First-principles data

Task: estimate the r2SCAN result for Ti12NiAl3 (P4/mmm).
Answer: V/N 16.2 Å^3/atom

Task: estimate the r2SCAN+rVV10 result for Fr2AgAsI6 (Fm-3m).
Answer: V/N 39.8 Å^3/atom

Q: What does r2SCAN give for NiPd6In (P4/mmm)?
A: The V/N is 15.0 Å^3/atom.

Q: What does r2SCAN give for Sr3Ga2GeSi (Imm2)?
A: The V/N is 27.2 Å^3/atom.

Task: estimate the r2SCAN result for CaMg4S5 (C2/m).
Answer: V/N 18.7 Å^3/atom

Q: What does r2SCAN give for SrCaCuGeSi2 (Fmmm)?
A: The V/N is 21.8 Å^3/atom.

Q: What does r2SCAN give for ZrRhAl intermetallic (No. 189)?
A: The V/N is 17.1 Å^3/atom.

Task: estimate the r2SCAN result for ScAuZn (P-6m2).
Answer: V/N 18.0 Å^3/atom